Simulation summary

orthorhombic tellurium trioxide (Pnma) by r2SCAN+rVV10 -> rigidity modulus 113 GPa, tensile modulus 259 GPa
cubic Ti3In (Pm-3m) by DFT (r2SCAN) -> rigidity modulus 42 GPa, tensile modulus 110 GPa